compound	space group	theory	remark	energy relative to the composition-weighted average of KAlS₂ and KGaS₂ in their C2/c forms [meV atom⁻¹]
K₂AlGaS₄	C2	TPSSh	doubtful: it includes the strain energy of another functional's geometry	1.410